At the RPBE level, Mg at the Σ13 (31-40)[0001] symmetric tilt grain boundary in hcp Ru (solute coverage of one atom per 0.83 nm²) (remark: the same calculation in r2SCAN missed its lab check) shows a lowest segregation energy, referenced to a substitutional site in bulk Ru (negative values favour segregation) of -1.25 eV.